Computed values

## CsAuS in Cmcm, P$_\text{S}$, 1 in 8
r2SCAN results
net spin moment of the cell: 1 μB
largest spin moment on one atom: 0.363 μB

## WRu2Si in P4/mmm
MACE-MPA-0 (machine-learned potential) results
shear modulus (Hill average): 134.3 GPa
Young's modulus (Hill average): 350.2 GPa
elastic constant C11: 487.7 GPa
elastic constant C12: 159.8 GPa
elastic constant C13: 220.7 GPa
elastic constant C33: 503.4 GPa

## NiCl$_2$ in P6$_3$mc
r2SCAN+rVV10 results
lattice constant a: 3.450 Å
lattice constant c: 11.43 Å

## Au$_2$CuIn$_2$Sn in P$\bar{4}$m2
r2SCAN results
lattice constant a: 4.549 Å
lattice constant c: 6.387 Å

## NaBa$_4$B$_3$N$_6$ in Im$\bar{3}$m, Ba$_\text{i}$ (q = 0), 28-atom cell, from the pure elements
PBEsol results
formation energy: 4.78 eV

## TaNb$_4$VC$_3$ in P3m1
TM results
density of states within about 0.4 eV of the Fermi level: 0.478 states/eV per atom

## YNi4Sn6 in I-42m
LDA results
density of states within about 0.4 eV of the Fermi level: 0.544 states/eV per atom

## Rb$_2$NaHgF$_6$ in Fm$\bar{3}$m, In$_\text{Hg}$, 1 in 4
r2SCAN results
substitution energy: -6.78 eV